First-principles data

Compound	Space group	Case	Theory	Remark	Result	experiment
ordered Sn0.125Ge0.875	#8	-	LDA	-	average volume per atom 23.2 Å³ per atom	-
Ga4PAs3	Pmm2	on the lattice of Al4PAs3	MACE-MPA-0 (machine-learned potential)	without LO-TO splitting	highest Γ-point phonon frequency 337 cm^-1	-
Cu2TlSe2O10	#12	+1.5% (001) biaxial strain	SevenNet-0 (machine-learned potential)	doubtful: it relaxed to a cell whose proportions differ from the given one's by over 8%	ΔE vs. the undeformed cell 0.778 meV per atom; ⟨σ∥⟩ (tension positive) 0.489 GPa	-
Zn4SSe3	Cm	Cm order with 46% unlike pairs	PBE+D3(BJ)	doubtful: it includes the strain energy of another functional's geometry	ΔE relative to the Cm ordered structure (42% unlike pairs) -0.753 meV per atom	-
TiSiO4	Cmmm	+0.8% uniaxial strain along [100]	GW (G0W0 from PBE)	-	calculated energy band gap 2.71 eV	-
Ta3C2Si	#194	-	PBEsol	-	formation energy per atom -0.62 eV/atom	-
ordered MnSe0.75Te0.25	-	two-dimensional (2D) nanosheet, uniaxial strain εxx = +1.5%, x ∥ shortest lattice vector	PBEsol	doubtful	work function 4.19 eV	-
MnGaSe2I	#10	-	PBE	not the ground state	density of electronic states g(E) within roughly 0.2 eV on either side of the Fermi level 0.292 states/eV per atom; DOS spin polarization near EF 13.70 %; largest on-site spin moment 4.086 μ_B	-
ordered Sc0.25In0.25Al0.5N	#82	-	r2SCAN	-	average volume per atom 12.5 Å³ per atom	-
LiBr	#194	under biaxial strain of -3% in the (10-10) plane, other dimensions fixed	PBE0	-	calculated smallest direct gap 7.019 eV	unstrained LiBr (NaCl structure, Fm-3m): band gap = 7.95 eV
InSbSeTe2	R3m	-3% biaxial strain in the (0001) plane	PBE+D3(BJ)	-	ΔE vs. the undeformed cell 12.89 meV per atom; ⟨σ∥⟩ (tension positive) -2.469 GPa	-
zinc-blende InBi	-	-	PBE	doubtful	density of electronic states g(E) within roughly 0.2 eV on either side of the Fermi level 0.115 states/eV per atom	-
CdCuCo4O8	#216	-	PBE	doubtful	density of electronic states g(E) within roughly 0.4 eV on either side of the Fermi level 0.417 states/eV per atom; DOS spin polarization near EF -34.45 %	-
Zr2GeSiO8	I-4	-	PBEsol	-	average volume per atom 10.1 Å³ per atom	-
ordered SnHfS3.5Se0.5	#156	-	PET-OMat-S+D3(BJ) (machine-learned potential)	without LO-TO splitting	highest Γ-point phonon frequency 356 cm^-1	-
WSeTe	-	two-dimensional (2D) nanosheet, under an in-plane biaxial strain of -1%	PBEsol	doubtful	conduction band minimum below the vacuum level 3.88 eV	-
YScGaN3	#156	-	PET-MAD-S 1.6 (machine-learned potential)	-	C44 84.82 GPa; νH 0.305; longitudinal wave velocity of the polycrystalline aggregate 7.181 km/s; shear sound speed (polycrystalline) 3.801 km/s; Debye characteristic temperature from elastic data 557.0 K	-
ordered Ge1.5Sn1.5N4	#6	-	PET-OMat-S (machine-learned potential)	-	average volume per atom 14.9 Å³ per atom	-
zircon-type LuPO4	-	at a pressure of 10 GPa	PBEsol	-	volumetric strain -5.426 %	-
ordered Ge0.5Si0.5C	#156	under biaxial strain of +2% in the (0001) plane, other dimensions fixed	PBEsol	-	static dielectric constant κ 11.1	-
In5AlP6	#115	-	GFN1-xTB (tight binding)	without LO-TO splitting	highest Γ-point phonon frequency 365 cm^-1	-
CoPb2TeO6	#225	under biaxial strain of +3% in the (001) plane, other dimensions fixed	PET-OMat-S (machine-learned potential)	not the ground state	ΔE vs. the undeformed cell 18.54 meV per atom; ⟨σ∥⟩ (tension positive) 6.757 GPa	-
RuCoNi2Si8	#65	-	PBE	-	density of electronic states g(E) within roughly 0.4 eV on either side of the Fermi level 0.284 states/eV per atom	-
Mo6Mn4Ru5	#136	-	PBE	-	net magnetic moment μ 0.00 μB per atom	-